First-principles data

compound; symmetry; system; theory; remark; result; expt.
Lu3Sb2S; P-3m1; -; HSE; -; density of states within about 0.2 eV of the Fermi energy 0.237 states/eV per atom; -
CdY2SiO6; R-3; -; EV93; -; "⟨ε∞⟩ 4.210; direction-averaged n(0) 2.052; Δn (ne − no) -0.107"; -
BaZnBO3F; P-6; +3% biaxial strain in the (11-20) plane; GGA-PBEsol; -; "strain energy 9.550 meV per atom; average in-plane stress (tensile positive) 3.617 GPa"; -
AlB3N3P; R3m, no. 160; -; GGA-PBEsol; without LO-TO splitting; highest-frequency Γ mode without LO–TO splitting 1145 1/cm; -
Cd5S4Te; R3m, no. 160; -; Stillinger-Weber (force field); -; cell volume per atom 26.5 Å3/atom; -
Ga3AlAs4; P3m1; -; r²SCAN0; -; theoretical energy gap 2.40 eV; Ga0.75Al0.25As (alloy, F-43m): band gap 1.81 eV (film, 300 K, direct, reflectivity)
BaCaGeS4; P2_1/m, no. 11; -; r²SCAN; -; ΔHf -1.67 eV/atom; -
K2NiF4-type Sr2VO4; -; biaxially strained by +1% in the (001) plane; PBEsol+DMFT; -; "highest long-lived on-site d-electron moment in the paramagnetic (PM) phase 0.720 μB; largest unscreened (instantaneous) d-shell local moment 1.576 μB; mass enhancement factor 2.250"; -